Calculated properties

TiNbAlC (space group P-6m2), (0001) plane strained biaxially by +0.5%; PET-MAD-S 1.6 (machine-learned potential); strain energy per atom 0.634 meV atom⁻¹; average in-plane stress (tensile positive) 1.445 GPa
ScCdInO4 (space group Imma), uniaxial strain ε = -3% along [100]; PBE; average volume per atom 14 Å3/atom